When the (20-21) surface plane of Nb2AuAl3 (space group No. 194) is calculated with RPBE (remark: on (20−21), with the saddle 0.36 eV below the gas), the RPBE activation energy for H2 dissociation from the gas phase is 0.00 eV. We ran RPBE on the (0 0 1) surface plane of Co4Ga3Ge (space group No. 123) (remark: on (001), nearest to Co) and found that its RPBE activation energy for H2 dissociation from the gas phase is 1.13 eV and its transition-state energy ETS for dissociative adsorption of H2 with the RPBE functional is 1.13 eV. When the (1 1 0) surface plane of KAlTe2 (space group No. 140) is calculated with RPBE (remark: on (110), nearest to Al and Te), the RPBE activation energy for H2 dissociation from the gas phase is 1.189 eV and the transition-state energy ETS for dissociative adsorption of H2 with the RPBE functional is 1.19 eV. We ran RPBE on the (0 1 0) surface plane of Ti2NbC3 (space group No. 62) (remark: on (010), next to C and Nb) and found that its RPBE activation energy for H2 dissociation from the gas phase is 0.79 eV, its transition-state energy ETS for dissociative adsorption of H2 with the RPBE functional is 0.79 eV and its final-state energy EFS for H2 dissociation (adjacent fragments, RPBE) is 0.64 eV. When the (1 1 1) surface plane of L12 TiPt3 (space group No. 221) is calculated with RPBE (remark: on (111), nearest to Pt), the RPBE activation energy for H2 dissociation from the gas phase is 0.24 eV, the transition-state energy ETS for dissociative adsorption of H2 with the RPBE functional is 0.24 eV and the final-state energy EFS for H2 dissociation (adjacent fragments, RPBE) is -0.43 eV. When the (10-13) surface of Zr2NbB6 (space group P6/mmm) is calculated with RPBE (remark: on (10−13), next to B and Nb), the RPBE activation energy for H2 dissociation from the gas phase is 0.23 eV, the DFT-RPBE H2 dissociation barrier relative to the adsorbed molecule is 0.40 eV and the transition-state energy ETS for dissociative adsorption of H2 with the RPBE functional is 0.23 eV. We ran RPBE on the (0 1 1) surface plane of Cd3(PO4)2 (space group No. 14) (remark: on (011), next to Cd and O) and found that its RPBE activation energy for H2 dissociation from the gas phase is 0.39 eV, its transition-state energy ETS for dissociative adsorption of H2 with the RPBE functional is 0.39 eV and its final-state energy EFS for H2 dissociation (adjacent fragments, RPBE) is -0.15 eV. We ran RPBE on the (11-20) surface plane of CuPt-ordered Ga0.5Al0.5As (remark: on (11−20), next to Al and As) and found that its RPBE activation energy for H2 dissociation from the gas phase is 0.99 eV, its transition-state energy ETS for dissociative adsorption of H2 with the RPBE functional is 0.99 eV and its final-state energy EFS for H2 dissociation (adjacent fragments, RPBE) is 0.00 eV. We ran RPBE on the (2 0 1) surface plane of Sc3InS (space group No. 62) (remark: on the In side of (201), with the saddle 0.11 eV below the gas) and found that its RPBE activation energy for H2 dissociation from the gas phase is 0.00 eV. We ran RPBE on the (1 0 0) surface plane of VRu4Si3 (space group No. 123) (remark: on the VRu2Si side of (100)) and found that its RPBE activation energy for H2 dissociation from the gas phase is 0.00 eV.